First-principles data

## BeSeTeZn in P1, triclinic
r2SCAN+D3(BJ)-ATM+SOC results
energy of mixing from BeZnTe2 and BeZnSe2 in the R3m structure: 39.33 meV/atom

## Be3Se2Te4Zn3 in P1, triclinic
r2SCAN+D3(BJ)-ATM+SOC results
energy of mixing from BeZnTe2 and BeZnSe2 in the R3m structure: 17.62 meV/atom